InAlLi2SeS3 (P1, #1) by optB88-vdW (remark: doubtful: it includes the strain energy of another functional's geometry) -> ΔH_f -1.24 eV per atom
PdRb2H6 (Fm-3m, #225) by M05-2X -> calculated energy band gap 6.67 eV
alpha-carbon monoxide, at 0.5 gigapascals by LDA -> average volume per atom 15.1 Å3/atom
LiCsSe (P4/nmm, #129) by PBEsol -> mass density 4.303 g/cc, average nearest-neighbour interatomic distance 2.962 Å, lattice constant a 4.641 Å, unit-cell edge length c 7.841 Å, mean distance between the cesium site and the 9 closest atoms 3.578 Å
YCoAl2 (Cmcm) by PET-OMat-S (machine-learned potential) -> lowest q = 0 optical phonon frequency ν_opt (minus sign if imaginary) 113.7 cm⁻¹
ZnWNb2 (P4/mmm, #123) by r2SCAN (remark: without LO-TO splitting) -> maximum zone-center phonon frequency (no LO-TO splitting) 229 cm⁻¹
SO2 (Aea2), at 1 GPa by BEEF-vdW -> calculated energy band gap 2.81 eV
RuMn2Cr (Fm-3m, #225) by r²SCAN+rVV10 (remark: doubtful: it includes the strain energy of another functional's geometry) -> ΔH_f 0.32 eV per atom
Ti3In2Al (P4/mmm), on the lattice of Sc3In2Al by r2SCAN -> intrinsic resistivity at 300 K 50.0 μΩ·cm
ZnZrF6 (R-3), +1.6% uniaxial strain along [0001] by ωB97X -> calculated E_g^dir 14.19 eV
Ni3PtSr2 (R-3m, #166) by HSE06 -> lowest q = 0 optical phonon frequency ν_opt (minus sign if imaginary) 79.73 cm⁻¹
CdZn7S7Se (P3m1) by r2SCAN -> average volume per atom 20.6 Å3/atom